Crystal  Space group  System  Functional  Remark  ¹⁷⁷Hf principal hyperfine coupling constant (smallest in magnitude) [MHz]  ¹⁷⁷Hf principal hyperfine coupling constant (middle by magnitude) [MHz]  Hafnium-177 hyperfine interaction tensor eigenvalue farthest from zero [MHz]
monoclinic HfO2  -  Mg_{Hf}–Vac_{O} pair, charge +1, spin 1/2, on the O site with 3 Hf at a mean 2.08 Å, about C1 symmetry, nucleus: Hf with 7 O at 2.04 to 2.28 Å, 2.28 Å from the atom with the most spin  HSE06  this charge is never the stable one; the isotropic part lacks core polarization  -15.3  -15.6  -16.1
HfZrO4  Pc  interstitial O, polar orthorhombic phase, Hf and Zr in alternate (001) planes, charge -1, spin 1/2, about C1 symmetry, nucleus: Hf with 7 O at 2.06 to 2.22 Å, 2.07 Å from the atom with the most spin  HSE06  this charge is never the stable one; the isotropic part lacks core polarization  -11.0  -11.1  -12.4